Fm-3m Au(110) on R3m BaTiO3(11-20)
functional: r²SCAN+rVV10 with HSE06 band edges
remark: this method failed a lab check: a barrier's change between two metals on one substrate
n-type Schottky barrier height: 0.807 eV
p-type Schottky barrier height: 2.86 eV

Al0.125Ga0.875N/Al0.375Ga0.625N on AlN(0001)
functional: HSE06 with spin–orbit coupling
remark: this method failed a lab check: barrier for holes
valence band offset (first layer relative to the second layer): 0.237 eV